[DFT (PBEsol)] ordered Sn0.5Ge0.4Si0.1 (Cm): formation energy = 0.05 eV per atom
[r2SCAN+rVV10] As3 Sb5 Se12 (Pm) (remark: doubtful: it includes the strain energy of another functional's geometry): formation energy = -0.21 eV per atom
[r2SCAN meta-GGA] C2 Hf4 Mo1 N4 Nb1 (P1): formation energy = -1.25 eV per atom
[DFT (PBEsol)] ordered Mo0.5W1.5Sb3 (Cm): formation energy = 0.16 eV per atom
[vdW-DF-cx] Rh2In2Sn (P4/mbm) (remark: doubtful: it includes the strain energy of another functional's geometry): formation energy = -0.32 eV per atom
[HSE06 hybrid DFT] RbLi2SbBr6 (R-3) (remark: doubtful: it includes the strain energy of another functional's geometry): formation energy = -1.37 eV per atom
[r2SCAN+rVV10] HfZr5MnZn5 (Imm2) (remark: doubtful: it includes the strain energy of another functional's geometry): formation energy = -0.26 eV per atom
[DFT (PBEsol)] zinc tungsten oxide (I4_1/a): formation energy = -1.86 eV per atom [observed: ZnWO4 (sanmartinite, P2/c): formation enthalpy = -294.6 kcal/mol (298 K)]
[r2SCAN+D3(BJ)] ordered MoSe1.6Te0.4 (Cm), 2D sheet, 1 ML: formation energy = -0.56 eV per atom
[HSE06 hybrid DFT] Sc3In2AlN6 (Amm2): formation energy = -1.07 eV per atom
[HSE06 hybrid DFT] Co1 Hf2 N2 (I4/mmm) (remark: doubtful: it includes the strain energy of another functional's geometry): formation energy = -1.41 eV per atom
[r2SCAN meta-GGA] Ni2 Ti1 (P6_3/mmc): formation energy = -0.34 eV per atom